Calculated properties

Crystal, Space group, Functional, Formation energy per atom [eV atom⁻¹]
TiTa₅C₃Si₃, "Cm, No. 8", SevenNet-0 (machine-learned potential), -0.52
ZrHf₃N₂, "Cc, No. 9", DFT-PBE, -1.26